First-principles data

MACE-MPA-0 (machine-learned potential) predicts that WV2MoSe8 [Cm] (remark: doubtful: it includes the strain energy of another functional's geometry) has an energy of mixing from WV3Se8 and WMo3Se8 in the Cm structure of 3.898 meV/atom.